Simulation summary

Crystal & Symmetry & System & Functional & Relative volume variation [%] \\
\hline
Cl4IK5 & R-3m, no. 166 & at 2 GPa & GGA-PBEsol & -8.915 \\
YInAlN3 & I4mm & at 7.5 GPa & GGA-PBEsol & -3.829 \\